DFT results

At the r²SCAN+rVV10 level, a bilayer of α-In2Se3-type In2Te3 (fourfold side down) with its upper layer shifted 1/6 of the cell's long diagonal from AbBcA AbBcA stacking (sites lettered from the bottom, anions in capitals, AbBcA BcCaB is at 1/3) (remark: not checked against measurements; rough, as the gap is nearly or fully closed; a layer's own planes slip at some shifts, so it may keep its form only by symmetry) shows an energy relative to AbBcA BcCaB stacking of 61.10 meV per unit cell, an interlayer spacing between the facing atomic planes of 3.530 Å and an electrostatic potential step (vacuum above minus below) of -1783.5 mV.